Calculated properties

compound; symmetry; system; theory; remark; result
SrB2PtO6; R-3, rhombohedral; Co incorporated on the B sublattice, 1 in 8; LC-ωPBE; -; "calculated widest gap near the Fermi level 8.555 eV; calculated gap between filled and empty levels 8.555 eV; net spin moment of the cell 4 μB; largest spin moment on one atom 2.975 μB"
zirconium triselenide; P2_1/m, monoclinic; Mo incorporated on the Zr sublattice, 1 in 12; SCAN+rVV10; doubtful: the moment doesn't fit the electron count, so bands are partly filled on this k-mesh; "net spin moment of the cell 0.668 μB; largest spin moment on one atom 0.956 μB"
intermetallic SrScPt2Zn; I-4m2, tetragonal; -; DFT (r2SCAN); -; "lattice constant a 4.212 Å; lattice constant c 11.94 Å; density 9.217 g/cm³; mean distance to the nearest neighbour 2.787 Å; shortest distance between two atoms 2.667 Å"
intermetallic MnPdAu4Ni6; Pmm2, orthorhombic; -; DFT-PBEsol; -; largest spin moment on one atom 3.350 μB
intermetallic Ru4FeAl5; P4/mmm, tetragonal; (110) surface, 4.2 Å film; DFT (r2SCAN); -; net magnetic moment 0.54 μB per atom
BaSr3Zn2; P4mm; -; hybrid DFT (HSE06); -; calculated band gap 0.00 eV
Y3AsP2O12; C222, orthorhombic; -; DFT (r2SCAN); -; volume 21.2 Å³ per atom
gallium aluminum antimonide (Ga4AlSb5); I-4m2, tetragonal; (100) surface, 4.3 Å film; DFT (LDA); doubtful: it includes the strain energy of another functional's geometry; surface energy 0.55 J/m²
iron aluminum silicide (Fe2Al3Si); Fd-3m, cubic; Co incorporated on the Si sublattice, 1 in 4; hybrid DFT (HSE06); -; "density of states within about 0.4 eV of the Fermi level 0.270 states/eV per atom; spin polarisation near the Fermi level 6.20 %; net spin moment of the cell 16.65 μB; largest spin moment on one atom 2.354 μB"
zinc tungsten nitride (ZnWN2); P6_3mc, hexagonal; -; MACE-MPA-0 (machine-learned potential); -; "elastic constant C44 38.78 GPa; Poisson's ratio (Hill average) 0.348"
SrCa2Zn2Ga2; R-3m; (11-20) surface, 6.7 Å film; DFT (r2SCAN); -; density of states within about 0.2 eV of the Fermi level 0.792 states/eV per atom
CaIn2As2O7; R32; S substituting for O (2-fold site), 3.57% S; hybrid DFT (HSE06); -; "calculated widest gap near the Fermi level 3.526 eV; calculated gap between filled and empty levels 3.526 eV"
intermetallic YAu2Al2; I4/mmm, tetragonal; (100) surface, 4.1 Å film; DFT (r2SCAN); -; calculated band gap 0.00 eV
TiNa2TeO6; R-3, rhombohedral; (11-20) surface, 5.4 Å film; DFT-PBEsol; -; electron affinity 3.75 eV
Ga4NP3; Pmm2, orthorhombic; Te incorporated on the P sublattice (site 2 of 2), 1 in 12; BEEF-vdW; doubtful: it includes the strain energy of another functional's geometry; substitution energy 1.00 eV
intermetallic TiNb2Ru3; P4/mmm, tetragonal; (110) surface, 4.3 Å film; DFT (r2SCAN); -; density of states within about 0.2 eV of the Fermi level 0.801 states/eV per atom